| crystal | symmetry | system | functional | remark | result |
|---|---|---|---|---|---|
| amorphous mixed oxide of indium, gallium and zinc in the atomic proportions 4:1:1 | - | O atom (neighbours Ga at 1.86 Å (which has 4 O), In at 2.06 Å (6 O), In at 2.17 Å (6 O); 3.73 Å from the defect) at an O vacancy with one H 4.1 Å away (charge -1; as H on metal; the missing O was bonded to 3 In and 1 Ga; the metals nearest to the vacant site are In at 1.6 Å, In at 1.7 Å, In at 2.5 Å, In at 3.3 Å and In at 3.4 Å) | DFT-r2SCAN | such values missed their lab check; a learned potential made the glass; it may ionize in a larger cell; metals trap two of the electrons, and in HSE06 such forms are almost never as stable as charge +1 | C_Q (e²qQ/h) of ¹⁷O 4.48 MHz; asymmetry parameter η of the electric field gradient tensor 0.33 |
| TiSi2 | Cmcm | dissolved Co, rich limits set by the pure elements or spontaneous vacancies, ignoring other compounds | DFT-r2SCAN | this method missed its lab check; this route is in doubt | equilibrium activation energy Q for diffusion via Ti vacancies in the Ti-rich limit, measured from its lowest-energy site 9.55 eV; equilibrium activation energy for diffusion by the Ti vacancy mechanism, relative to its most stable site (Si-rich limit) 6.34 eV |
| AlN | - | pair made of a Hf substitutional on Al and a Ti substitutional on Al, lowest formation energy configuration for each q | DD-r2SCAN | not checked against measurements | minimum eigenvalue of the elastic dipole tensor P(q = +1), electron chemical potential at the VBM (positive for a defect that expands the host) 13.7 eV; intermediate principal value of the force dipole tensor (elastic dipole, positive for dilation of the crystal) in the +1 charge state, E_F at the valence band top 17.7 eV; largest principal value of the elastic dipole tensor in charge state +1 with the Fermi level at the VBM (positive for lattice expansion) 19.6 eV |
| wurtzite GaN | P63mc | F on N's site next to Mn on Ga's site, charge +2, spin 2, about Cs symmetry, nucleus: Ga with 4 N at 1.93 to 1.97 Å, 3.02 Å from the atom with the most spin, mean of 2 alike | PBEsol on HSE06 geometries | - | ⁶⁹Ga quadrupole coupling constant 9.90 MHz; integrated spin magnetization in the atom's Voronoi volume 0.015 electrons |